{"formula": "minium (Pb3O4)", "case": "-1% isotropic strain within the (100) plane", "xc": "DFT-r2SCAN", "electron band mass [m_e]": 0.38}
{"formula": "ordered TiMnIrGa0.5Al0.5", "sg": "P-4m2", "case": "same cell size and shape as Ti2Mn2Co2GaAl", "xc": "DFT-PBEsol", "average distance from each atom to its closest neighbor [Å]": 2.499, "average of the 8 shortest interatomic distances from the Ir site [Å]": 2.504}
{"formula": "BaLuFe2O5", "sg": "P4/mmm", "xc": "SevenNet-0 (machine-learned potential)", "remark": "without LO-TO splitting", "maximum zone-center phonon frequency (no LO-TO splitting) [cm^-1]": 496}
{"formula": "HfMnPtRh", "sg": "F-43m", "xc": "DFT (LDA)", "density of states within about 0.2 eV of the Fermi energy [states/eV per atom]": 0.808, "mean magnitude of the group velocity on the Fermi surface [10⁵ m/s]": 4.519, "spin polarization ratio near the Fermi energy [%]": -20.20, "maximum atom-resolved spin moment [μB]": 3.771}
{"formula": "Cu2CdSiS3Te", "sg": "Cm", "xc": "DFT-PBEsol", "remark": "doubtful", "hole effective mass mh* harmonically averaged over directions [m_e]": 0.718}
{"formula": "AlB2-type U2Ti", "xc": "optB88-vdW", "remark": "doubtful: it includes the strain energy of another functional's geometry", "formation energy per atom [eV/atom]": -0.07}
{"formula": "Ti2TaIr", "sg": "Ama2", "xc": "RPA@r2SCAN", "formation energy per atom [eV/atom]": -0.53}
{"formula": "C5F2BrI2N", "sg": "P21/c", "xc": "HSE06+D3(BJ)", "remark": "without LO-TO splitting", "maximum zone-center phonon frequency (no LO-TO splitting) [cm^-1]": 1616}
{"formula": "ordered Ta2.5Nb2.5Mn", "sg": "Pmm2", "case": "Pmm2 ordering, 41% unlike pairs", "xc": "DFT-PBEsol", "formation energy per atom [eV/atom]": -0.02}
{"formula": "BaMnSb2O8", "sg": "C2/m", "case": "same cell size and shape as BaMnAs2O8", "xc": "DFT-HSE06", "maximum atom-resolved spin moment [μB]": 2.895}
{"formula": "Ta3SnC", "sg": "Cmcm", "xc": "DFT-PBEsol", "remark": "without LO-TO splitting", "maximum zone-center phonon frequency (no LO-TO splitting) [cm^-1]": 678}
{"formula": "YSc3In2N6", "sg": "Amm2", "case": "-2.4% isotropic strain within the (001) plane", "xc": "DFT-HSE06", "computed energy band gap [eV]": 1.70}
{"formula": "CSe2", "sg": "Cmce", "xc": "DFT-HSE06", "remark": "doubtful: it includes the strain energy of another functional's geometry", "energy per atom referenced to the Pbcn structure [meV per atom]": -3.61}
{"formula": "HfTaF6", "sg": "Fm-3m", "case": "same cell size and shape as HfVF6", "xc": "WC", "remark": "doubtful: a missing or small moment may come from starting with too little spin, or none", "density of states within about 0.2 eV of the Fermi energy [states/eV per atom]": 0.840, "C11 [GPa]": 386.8, "C12 [GPa]": 28.09, "C44 [GPa]": -19.17}
{"formula": "Cu2SiSeS2", "sg": "Cc", "xc": "PET-OMAD-S (machine-learned potential)", "remark": "without LO-TO splitting", "maximum zone-center phonon frequency (no LO-TO splitting) [cm^-1]": 506}
{"formula": "Mg3MnO4", "sg": "Pmmm", "xc": "DFT-HSE06", "atomic volume [Å³ per atom]": 9.7}
{"formula": "TiAg5", "sg": "Cmmm", "case": "on the lattice of MnAg5", "xc": "r2SCAN+rVV10", "density of states within about 0.2 eV of the Fermi energy [states/eV per atom]": 0.532, "spin polarization ratio near the Fermi energy [%]": 21.51, "maximum atom-resolved spin moment [μB]": 1.263}
{"formula": "CoPd4", "sg": "I4/mmm", "case": "collinear up-up-down state", "xc": "DFT-PBEsol", "net magnetic moment μ [μ_B/atom]": 0.25}
{"formula": "Ga3AlBN5", "sg": "R3m", "xc": "DFT-HSE06", "formation energy per atom [eV/atom]": -0.64}
{"formula": "Bi4SnTe4", "sg": "C2/m", "xc": "DFT-r2SCAN", "D_calc [g/cc]": 7.577, "average distance from each atom to its closest neighbor [Å]": 3.044, "a [Å]": 14.98, "b lattice parameter [Å]": 4.460, "lattice constant c [Å]": 11.06, "lattice parameter β (conventional cell) [degrees]": 119.7, "measured": "Bi4SnTe4 (trigonal): density = 8.055 g/cm³ (calculated from X-ray lattice parameters)"}
{"formula": "ThSi2-type YSi2", "sg": "I41/amd", "xc": "PBEsol+SOC", "density of states within about 0.2 eV of the Fermi energy [states/eV per atom]": 0.435}
{"formula": "Ti5Nb", "sg": "Amm2", "xc": "DFT (LDA)", "density of states within about 0.2 eV of the Fermi energy [states/eV per atom]": 1.373}
{"formula": "ordered InAs0.5Sb0.5", "sg": "P1", "xc": "DFT-r2SCAN", "atomic volume [Å³ per atom]": 31.8}
{"formula": "CoNiAl", "sg": "I4mm", "xc": "MACE-MPA-0 (machine-learned potential)", "GH [GPa]": 66.93, "isotropic Young's modulus in the Voigt–Reuss–Hill (VRH) scheme [GPa]": 176.2, "C11 [GPa]": 229.7, "C12 [GPa]": 109.3, "C13 [GPa]": 148.1, "C33 [GPa]": 170.2}